Simulation summary

With SevenNet-l3i5 (machine-learned potential), we obtain for La<sub>5</sub>KS<sub>8</sub> (I-4) (remark: without LO-TO splitting) a highest optical phonon frequency at Γ of 259 cm^-1.

Calculations on InAl<sub>4</sub>N<sub>2</sub>P<sub>3</sub> (R3m) (-1% (0001) biaxial strain) with HSE yield an a of 3.605 Å, a unit cell dimension c of 45.03 Å, a ρ of 3.378 g/cm3, an average nearest-neighbor distance of 2.098 Å, a d<sub>min</sub>(P–first shell) of 2.280 Å and a distance from phosphorus to the furthest atom in its first coordination sphere of 2.527 Å.

Calculations on Cu<sub>2</sub>ZnSiS<sub>2</sub>Se<sub>2</sub> (Fmm2) with HSE (remark: doubtful) yield a hole effective mass (harmonic mean over directions) of 0.475 m_0.

Calculations on MgGeTe<sub>2</sub> (P4/mmm) with GGA-PBEsol yield a volume per atom of 25.7 Å3/atom.

Calculations on PbZnSeTe (P3m1) with r²SCAN yield an average electron effective mass of 0.41 m_0.

Calculations on Dy<sub>3</sub>Ag<sub>3</sub>Si<sub>2</sub>Ge (P-62m) with PET-OMat-S (machine-learned potential) yield a volume per atom of 20.4 Å3/atom.

Calculations on Sc<sub>3</sub>Hf<sub>2</sub>TaRu<sub>6</sub> (Cmmm) with SevenNet-l3i5 (machine-learned potential) yield a ΔH<sub>f</sub> of -0.72 eV atom⁻¹.

Calculations on Ba<sub>2</sub>SrZr<sub>3</sub>O<sub>9</sub> (Pmm2) with GGA-PBEsol yield a ΔH<sub>f</sub> of -3.40 eV atom⁻¹.

Calculations on LaIrPd (Imma) with DFT-LDA yield a near-Fermi-level density of states (DOS, window half-width ≈ 0.2 eV) of 0.672 states/eV per atom.

With PBE0, we obtain for Mg<sub>3</sub>BeN<sub>2</sub>O (P4/mmm) a calculated minimum direct energy gap of 3.269 eV.

With SevenNet-l3i5 (machine-learned potential), we obtain for ScInPbBr<sub>6</sub> (P312) (remark: without LO-TO splitting) a highest optical phonon frequency at Γ of 188 cm^-1.

Calculations on CsTaF<sub>3</sub> (P6<sub>3</sub>/mmc) with GGA-PBEsol (remark: doubtful: differences from other cells or methods may come from unequal k-meshes, smearings or other settings) yield a near-Fermi-level density of states (DOS, window half-width ≈ 0.2 eV) of 0.164 states/eV per atom.

With GGA-PBEsol, we obtain for Pt<sub>7</sub>Ge<sub>3</sub>Si (P-6m2) a ρ of 15.55 g/cm3, an average nearest-neighbor distance of 2.544 Å, an a of 4.101 Å, a unit cell dimension c of 11.82 Å and a d<sub>avg</sub> (Pt site to first-shell neighbours) of 2.793 Å.

With r²SCAN, we obtain for Ru2Hf2C3 (C2/m) a near-Fermi-level density of states (DOS, window half-width ≈ 0.2 eV) of 0.497 states/eV per atom.

With HSE06+D3, we obtain for Hf<sub>2</sub>ZrSn<sub>2</sub>Se<sub>10</sub> (P-3m1) (-2% (0001) biaxial strain) a volume per atom of 25.3 Å3/atom.

Calculations on AuAg<sub>4</sub> (Immm) with GGA-PBEsol yield a ΔH<sub>f</sub> of -0.03 eV atom⁻¹.